First-principles data

| compound | space group | system | theory | remark | result | experiment |
|---|---|---|---|---|---|---|
| Si$_3$Ge | P3m1 | - | Tersoff (force field) | - | alloy formation energy referenced to the P63/mmc phases of silicon and germanium 6.658 meV atom⁻¹ | - |
| SbTiO$_3$(11-20) surface | R3m | t$_{film}$ = 5.6 Å | DFT (PBEsol) | - | surface energy 0.18 J m⁻² | - |
| breithauptite (NiSb) | - | substitutional Ge impurity at the Sb site (Ge$_{Sb}$), site fraction 1/16 | optB88-vdW | doubtful: it includes the strain energy of another functional's geometry | ΔE$_{sub}$ -0.01 eV | - |
| Zn$_2$MgO$_3$(11-20) surface | P3m1 | t$_{film}$ = 8.0 Å | DFT (LDA) | - | average nearest-neighbor distance ⟨d$_{NN}$⟩ 1.897 Å; separation of the film's two opposite outermost atomic planes 6.406 Å; shortest interatomic contact 1.830 Å | - |
| L10 ZnNi(110) surface | - | t$_{film}$ = 11.5 Å | DFT (PBEsol) | doubtful: it includes the strain energy of another functional's geometry | surface energy 1.94 J m⁻² | - |
| AgLiS | Cmcm | (100) surface, 6.8 Å film | HSE06@PBE | - | ionisation energy 5.68 eV | - |
| CdSiSeTe$_2$ | R3m | 2D sheet, 2L | DFT (LDA) | - | cleavage energy E$_{cl}$ 0.21 J m⁻² | - |
| In5GaTe2Se4 | - | sheet | DFT (PBEsol) | - | cell length a 4.051 Å; unit-cell parameter b 21.01 Å; average nearest-neighbor distance ⟨d$_{NN}$⟩ 2.644 Å; out-of-plane distance between the outermost atoms 5.564 Å; mean separation ⟨d⟩ between indium and its 4 closest neighbors 2.720 Å | - |
| Si$_3$N$_4$ | - | (0001) thin film, t ≈ 7 Å, outermost N atoms replaced with P | HSE06@PBE | - | ionisation energy 6.70 eV | - |
| C54 TiSi2 | Fddd | (010) surface, 8.3 Å film | DFT (LDA) | - | density of states within about 0.2 eV of the Fermi energy 0.517 states/eV per atom | - |
| alpha-Pt$_2$Si(100) surface | - | t$_{film}$ = 7.9 Å | DFT (PBEsol) | - | density of states within about 0.2 eV of the Fermi energy 0.563 states/eV per atom | - |
| Zn$_3$S$_2$Se | Cc | - | PBE+D3 | - | calculated band gap 2.09 eV | - |
| LiOs2CuO6 | R32 | Sn substituting for Cu, 1 in 4 | DFT (PBE) | doubtful | ΔE$_{sub}$ -0.60 eV | - |
| VTa$_5$C$_6$(100) surface | C2/m | t$_{film}$ = 19.8 Å | DFT (PBEsol) | - | density of states within about 0.2 eV of the Fermi energy 0.311 states/eV per atom | - |
| Cd$_3$MgI$_8$ | - | 2D sheet | DFT (PBE) | - | calculated band gap 2.40 eV | - |
| SnHfSi$_2$O$_8$ | I-4m2 | - | HSE06@PBE | - | calculated largest gap near E$_F$ 4.744 eV; calculated E$_{LUMO}$ − E$_{HOMO}$ 4.744 eV | - |
| beta-Ga2O3 | C2/m | (001) surface, 22.3 Å film | rev-vdW-DF2 | - | conduction band minimum below the vacuum level 5.79 eV | Ga2O3 (C2/m): electron affinity 4 eV |
| TaSi$_2$ | P3$_2$12 | substitutional As impurity at the Si site (As$_{Si}$), site fraction 1/18 | DFT (PBE) | - | density of states within about 0.4 eV of the Fermi energy 0.299 states/eV per atom | - |
| CoFe | Pm-3m | - | DFT (r2SCAN) | - | magnetization M 2.38 μB per atom | saturation moment per atom 2.35 μB (CsCl type (B2), atomically ordered) |
| GeBi2Te4 | - | sheet, under +1% of biaxial strain in its plane | hybrid DFT (HSE06) | doubtful | ionisation energy 5.51 eV | - |
| AgCu3O2 | R-3m | (0001) surface, 12.3 Å film | DFT (PBE) | - | ionisation energy 5.31 eV | - |
| WTiCAl | R3m | neutral Ti monovacancy (V$_{Ti}$), 28-site supercell, all Δμ = 0 relative to the elemental phases | r2SCAN+SOC | doubtful: it includes the strain energy of another functional's geometry | E$_{form}$ 3.00 eV | - |
| GaAl$_3$Li$_4$O$_8$ | P1 | - | DFT (r2SCAN) | - | E$_{form}$ -2.83 eV per atom | - |
| γ-MoC | - | neutral C monovacancy (V$_{C}$), 36-atom host supercell | r2SCAN+rVV10+SOC | - | density of states within about 0.4 eV of the Fermi energy 0.242 states/eV per atom | - |